NaLa2TlTe4 [P2/m, monoclinic]
functional: B3LYP
lowest optical phonon at the zone centre (negative if imaginary): 36.18 cm⁻¹

BaSrPt2Ge6 [Amm2, orthorhombic], -1.5% uniaxial strain along [001]
functional: HSE06
lowest optical phonon at the zone centre (negative if imaginary): 83.83 cm⁻¹